First-principles data

LAK on r²SCAN geometries run on melt-quenched amorphous InGaZnO4 (quench rate 270 K/ps), In atom (neighbours O at 2.14, 2.16, 2.25 and 2.27 Å; nearest metal Ga at 3.06 Å; 2.02 Å from the defect) with the most spin in its sphere at an O vacancy holding one H (charge 0; as H on metal; the missing O was bonded to 2 In and 1 Ga; nearest metals In at 2.0 Å, Zn at 2.2 Å, Zn at 2.6 Å, Zn at 2.7 Å and Ga at 2.9 Å) (remark: not checked against measurements; a learned potential made the glass; it may ionize in a larger cell; the isotropic part lacks core polarization) finished: ¹¹⁵In Fermi contact hyperfine coupling = 6178 MHz, ¹¹⁵In hyperfine interaction along the principal axis of weakest coupling = 6102 MHz, ¹¹⁵In HFCC (intermediate-magnitude principal component) = 6108 MHz, ¹¹⁵In hyperfine coupling tensor principal component (largest in magnitude) = 6324 MHz